Computed values

| Compound | Space group | System | Method | Remark | Result |
|---|---|---|---|---|---|
| α-quartz silicon dioxide | P3221 | pair made of C incorporated on the Si sublattice and S incorporated on the O sublattice, charge -1, spin 1/2, about C1 symmetry, nucleus: C with 3 O at 1.33 to 1.36 Å, part of the defect and with the most spin | PBEsol on HSE06 geometries | a lower, rearranged state exists | carbon-13 contact hyperfine coupling 406 MHz; b(¹³C) (where A∥ = a + 2b) 62.0 MHz; atomic spin population (Voronoi partitioning) 0.603 electrons |
| cubic diamond (carbon) | - | pair made of substitutional Be and substitutional Mg, charge +1, spin 1/2, about Cs symmetry, nucleus: C with 4 C at 1.48 to 1.55 Å, 1.48 Å from the atom with the most spin, mean of 2 alike | r2SCAN on HSE06 geometries | in a test radical the isotropic part was over 25% off the all-electron value | carbon-13 contact hyperfine coupling -13.6 MHz; b(¹³C) (where A∥ = a + 2b) 1.46 MHz |
| 4H-carborundum | - | pair made of vanadium incorporated on the Si sublattice and a native C interstitial, 4H polytype, charge 0, spin 1/2, on the quasi-cubic site of Si, about Cs symmetry, nucleus: C with 1 C at 1.34 Å, 1 Si at 1.75 Å and 1 V at 1.87 Å, part of the defect, 1.87 Å from the atom with the most spin | PBEsol on HSE06 geometries | - | carbon-13 contact hyperfine coupling 5.58 MHz; b(¹³C) (where A∥ = a + 2b) 16.0 MHz; atomic spin population (Voronoi partitioning) 0.172 electrons |
| wurtzite AlN | P63mc | C on N's site next to Hf on Al's site, charge -1, spin 1/2, about Cs symmetry, nucleus: C with 3 Al at 1.90 to 1.91 Å and 1 Hf at 2.05 Å, part of the defect, 2.05 Å from the atom with the most spin | HSE | rough, as it's sensitive to the k-mesh | carbon-13 contact hyperfine coupling 6.27 MHz; b(¹³C) (where A∥ = a + 2b) 1.01 MHz |
| monoclinic hafnium dioxide | - | pair made of C incorporated on the O sublattice and Sc incorporated on the Hf sublattice, charge 0, spin 1/2, on the O site with 3 Hf at a mean 2.08 Å, about C1 symmetry, nucleus: C with 1 O at 1.39 Å, 2 Hf at 2.25 to 2.49 Å and 1 Sc at 2.29 Å, part of the defect and with the most spin | r2SCAN on HSE06 geometries | in a test radical the isotropic part was over 25% off the all-electron value | carbon-13 contact hyperfine coupling 124 MHz; b(¹³C) (where A∥ = a + 2b) 62.4 MHz |
| HfZrO4 | Pc | C on O's site next to Y on Zr's site, polar orthorhombic phase, Hf and Zr in alternate (001) planes, charge 0, spin 1/2, on the O site with 2 Hf and 1 Zr at a mean 2.11 Å, about C1 symmetry, nucleus: C with 1 O at 1.42 Å, 2 Hf at 2.17 to 2.21 Å, 1 Y at 2.52 Å and 1 Zr at 2.73 Å, part of the defect and with the most spin | DD-PBE0 on HSE06 geometries | this charge is never the stable one | carbon-13 contact hyperfine coupling 42.6 MHz; b(¹³C) (where A∥ = a + 2b) 59.4 MHz; atomic spin population (Voronoi partitioning) 0.635 electrons |